* Au(111) with a terrace F coverage of 7.7 nm⁻², etch step *AuF + *F → AuF2(g) (the Au is an adatom, and takes F from the terrace), surface unit cell of 1.16 nm²: r²SCAN+rVV10 Bader charge of the reacting F atom at the transition state -0.58 e
* Mo(110) with a terrace F coverage of 8.0 nm⁻², etch step *MoF4 + *F → MoF5(g) (the Mo is an adatom, and takes F from the terrace), surface unit cell of 1.12 nm²: r²SCAN+rVV10 Bader charge of the reacting F atom at the transition state -0.71 e
* bare palladium (111) facet, etch step HF(g) → F (on 3 Pd) + H (on 3 Pd) (HF breaking its H-F bond), surface unit cell of 1.05 nm²: r²SCAN+rVV10 (remark: r2SCAN+rVV10's magnetism here may be an artefact) Bader charge of the reacting F atom at the transition state -0.61 e, Bader charge of the reacting H atom at the transition state 0.15 e
* Ir(111) with a terrace F coverage of 8.8 nm⁻², etch step *IrF4 + *F → IrF5(g) (the Ir is an adatom, and takes F from the terrace), surface unit cell of 1.02 nm²: r²SCAN+rVV10 (remark: its electronic state is in doubt) Bader charge of the reacting F atom at the transition state -0.57 e
* Re(0001) with a terrace F coverage of 1.0 nm⁻², etch step *ReF2 + *F → ReF3(g) (the Re is an adatom, and takes F from the terrace), surface unit cell of 1.05 nm²: r²SCAN+rVV10 Bader charge of the reacting F atom at the transition state -0.67 e
* LaF3(0001), ligand transfer F* + SiCl4 → Cl* + SiFCl3, which hands Cl to a top La atom (originally bonded to 9 F; already with 2 Cl in place of as many F), surface unit cell of 1.33 nm²: r²SCAN+rVV10 (remark: other bonds change too) Bader charge of the reacting F atom at the transition state -0.89 e, Bader charge of the reacting Si atom at the transition state 3.07 e, Bader charge of the reacting Cl atom at the transition state -0.72 e